Within PBE, substitutional S on the N site (S<sub>N</sub>) (4-fold site) in BaSiN<sub>2</sub> (P2<sub>1</sub>/c) (1 in every 16 substituted) is found to have a net spin moment of the cell of 1 μB and a largest spin moment on one atom of 0.089 μB.
A neutral Cd antisite on the Mg site (Cd<sub>Mg</sub>) in MgCdSn<sub>2</sub>O<sub>6</sub> (R3) (supercell size: 40 atoms, reference: pure elements) was studied in revTPSS (remark: doubtful: it includes the strain energy of another functional's geometry), where its formation energy equals 3.92 eV.
Within PBE, ferroelectric orthorhombic ZrO<sub>2</sub>(100) (10.5 Å thick film) is found to have an ionization energy of 7.27 eV.
Within PET-OMAD-S (machine-learned potential), the (11-20) surface of Pb2SeTe (R-3m) (6.6 Å film) is found to have a surface energy of 0.55 J/m².
Within PBE, the (100) surface of Mn2GaSi (Pmn21) (5.8 Å film) is found to have a mean distance to the nearest neighbour of 2.446 Å, a distance between the film's outermost nuclei of 4.658 Å and a shortest distance between two atoms of 2.346 Å.
Ge<sub>2</sub>Si<sub>5</sub>C(100) (I-4) (7.9 Å thick film) was studied in PBE, where its calculated band gap equals 0.00 eV.
Na<sub>5</sub>Cl<sub>3</sub>Br<sub>2</sub>(100) (C2/m) (13.6 Å thick film) was studied in HSE06@PBE, where its calculated smallest direct gap equals 5.637 eV.
MnFeNi (I4mm) was studied in PBEsol (remark: doubtful), where its formation energy equals 0.01 eV per atom.
Nb on a lattice site (Nb<sub>Fe</sub>) in bcc Fe (Im-3m) (1 in every 32 substituted) was studied in SevenNet-l3i5 (machine-learned potential), where its substitution energy equals 0.61 eV.
Within WC, a neutral vacant O site (Va<sub>O</sub>) (next to 3 Zr) in Zr<sub>3</sub>SiO<sub>8</sub> (Cmmm) (supercell size: 24 atoms, reference: pure elements) (remark: doubtful: it includes the strain energy of another functional's geometry) is found to have a formation energy of 6.45 eV.
Within PBEsol, Ga substituting for Fe (site 6 of 6) in Fe6CoPdNi2 (P4mm) (8.33% Ga) is found to have a density of states within about 0.4 eV of the Fermi level of 0.908 states/eV per atom, a spin polarisation near the Fermi level of -35.43 %, a net spin moment of the cell of 33.98 μB and a largest spin moment on one atom of 2.720 μB.
Within r2SCAN, a neutral vacant Y site (Va<sub>Y</sub>) in YIn<sub>3</sub>N<sub>4</sub> (Pm-3m) (supercell size: 32 atoms, reference: pure elements) is found to have a formation energy of 10.31 eV.
Within MACE-MPA-0 (machine-learned potential), LiFe<sub>6</sub>Ge<sub>4</sub>(0001) (R-3m) (19.2 Å thick film) is found to have a surface energy of 1.42 J/m².
TaNbSb<sub>2</sub>(100) (Imm2) (3.7 Å thick film) was studied in PBEsol, where its density of states at the Fermi level equals 1.411 states/eV per atom.
Within PET-OMAD-S (machine-learned potential), a neutral S vacancy (site 4 of 4) in Ta3NbS8 (Cm) (24-atom cell, from the pure elements) (remark: doubtful: it includes the strain energy of another functional's geometry) is found to have a formation energy of 2.82 eV.
Y3Al2InN6 (P3m1) was studied in PBEsol, where its volume equals 14.9 Å³ per atom.